Computed values

At the optB88-vdW level, a Mo-for-Ti substitution (Mo<sub>Ti</sub>) in TiS<sub>2</sub> (I4<sub>1</sub>/amd) (sublattice concentration 1/8) (remark: doubtful: it includes the strain energy of another functional's geometry) shows a substitution energy of 2.52 eV.
According to SevenNet-0 (machine-learned potential), a Ta-for-Sr substitution (Ta<sub>Sr</sub>) in Ga<sub>2</sub>Zn<sub>2</sub>YSr (C2/m) (sublattice concentration 1/4) has a substitution energy of 2.51 eV.
According to WC, Pt substituting for Cu in TiCu2Al (P63/mmc) (1 in 16) (remark: doubtful: it includes the strain energy of another functional's geometry) has a substitution energy of -1.49 eV.
At the hybrid DFT (HSE06) level, a Hf-for-Ti substitution (Hf<sub>Ti</sub>) in Mo<sub>2</sub>Ti (I4/mmm) (sublattice concentration 1/9) (remark: doubtful: it includes the strain energy of another functional's geometry) shows a substitution energy of 0.30 eV.
At the DFT (PBEsol) level, a B-for-C substitution (B<sub>C</sub>) (site 3 of 3) in NbHf<sub>4</sub>C<sub>5</sub> (R-3m) (sublattice concentration 1/20) shows a substitution energy of 0.46 eV.
According to hybrid DFT (HSE06), a Sn-for-Si substitution (Sn<sub>Si</sub>) in α-quartz SiO<sub>2</sub> (sublattice concentration 1/9) has a substitution energy of 5.03 eV.
At the rVV10 level, a Bi-for-Se substitution (Bi<sub>Se</sub>) in Pt<sub>3</sub>Nb<sub>2</sub>S<sub>8</sub>Se<sub>2</sub> (P-3m1) (sublattice concentration 1/6) shows a substitution energy of 0.64 eV.
According to MS0, a Sb-for-Pt substitution (Sb<sub>Pt</sub>) (site 1 of 2) in D024 Pt<sub>3</sub>Ti (sublattice concentration 1/24) (remark: doubtful: it includes the strain energy of another functional's geometry) has a substitution energy of 2.07 eV.
According to DFT (PBEsol), a Cd-for-In substitution (Cd<sub>In</sub>) (site 1 of 2) in InScYN<sub>3</sub> (C2) (sublattice concentration 1/6) has a substitution energy of 1.51 eV.
According to DFT (PBEsol), an Al-for-Mn substitution (Al<sub>Mn</sub>) (site 2 of 2) in Bi<sub>2</sub>MnS<sub>4</sub> (P-1) (sublattice concentration 1/4) (remark: not the ground state; doubtful: it relaxed to a cell whose proportions differ from the given one's by over 8%) has a substitution energy of -0.73 eV.
According to DFT (r2SCAN), a W-for-Zn substitution (W<sub>Zn</sub>) (site 1 of 3) in alpha-Zn<sub>3</sub>P<sub>2</sub> (P4<sub>2</sub>/nmc) (sublattice concentration 1/24) has a substitution energy of 2.56 eV.
According to hybrid DFT (HSE06), a Fe-for-Ge substitution (Fe<sub>Ge</sub>) in Zr<sub>3</sub>GeO<sub>8</sub> (I-42m) (sublattice concentration 1/4) has a substitution energy of 2.46 eV.
According to r2SCAN+SOC, a Cu-for-Pt substitution (Cu<sub>Pt</sub>) (next to 3 Al and 5 Ru) in Al<sub>4</sub>NiPt<sub>4</sub>Ru<sub>3</sub> (Cm) (sublattice concentration 1/12) (remark: doubtful: it includes the strain energy of another functional's geometry) has a substitution energy of 1.29 eV.
According to hybrid DFT (HSE06), an Au-for-Zn substitution (Au<sub>Zn</sub>) in ZnGaInO<sub>4</sub> (R3m) (sublattice concentration 1/4) has a substitution energy of 5.34 eV.
According to MS1, Ni substituting for Pt in LaPtPdIn (P-6m2) (1 in 8) (remark: doubtful: it includes the strain energy of another functional's geometry) has a substitution energy of 1.30 eV.
At the DFT (PBEsol) level, a Cd-for-In substitution (Cd<sub>In</sub>) in HfCuInSe<sub>3</sub> (Cmcm) (sublattice concentration 1/6) shows a substitution energy of 0.61 eV.